compound; system; theory; remark; result
amorphous In-Ga-Zn oxide (In:Ga:Zn = 1:4:1); "O atom (neighbours Ga at 1.87 Å (which has 4 O), Ga at 1.95 Å (4 O), Ga at 2.14 Å (5 O), Ga at 2.30 Å (6 O); 3.93 Å from the defect) at an O vacancy holding one H (charge +1; as H on metal; the missing O was bonded to 1 In and 2 Ga; nearest metals Ga at 1.9 Å, In at 2.5 Å, Ga at 2.9 Å, Ga at 2.9 Å and Ga at 3.3 Å)"; HSE06 ΔSCF on r²SCAN geometries; "not checked against measurements; a learned potential made the glass; without the cell's charged background, about 0.2 eV higher per unit of positive charge"; core-level O 1s binding-energy shift (relative to its element's mean in the defect-free film) 0.22 eV
InGaZnO₄ (amorphous, low density, 5.53 g/cm³); "O atom (bonded to 1 In, 2 Ga and 1 Zn; 3.08 Å from the defect) at interstitial H (charge -1; as H on metal; nearest metals Zn at 1.8 Å, In at 1.9 Å, Ga at 2.6 Å, Zn at 2.7 Å and Ga at 3.4 Å)"; r²SCAN; "not checked against measurements; a learned potential made the glass; usually not the lowest form at this charge; without the cell's charged background, about 0.2 eV higher per unit of positive charge; with the core hole its sign may differ"; "initial-state O 1s binding-energy shift (relative to its element's mean in the defect-free film) 0.46 eV; initial-state O 1s binding-energy shift (relative to the same atom without the defect) 0.07 eV"
the gas-phase ion-pair formation e⁻ + NCl → N⁺ + Cl⁻ + e⁻; -; B2GP-PLYP-D3(BJ)//ωB97X-D3(BJ); not checked against measurements; thermochemical threshold energy at 0 K 13.64 eV
rutile GeO2; stress-free, space group P42/mnm; HSE06 on r²SCAN+rVV10 geometries; not checked against measurements; calculated band gap 3.77 eV